Task: estimate the DFT (PBEsol) result for a Zr2N(100) slab [P42/mnm] (film thickness 10.7 Å).
Answer: surface energy 2.62 J/m²

Task: estimate the DFT (PBE) result for a Cd2SeTe(11-20) slab [P3m1] (film thickness 9.1 Å).
Answer: electron affinity 4.13 eV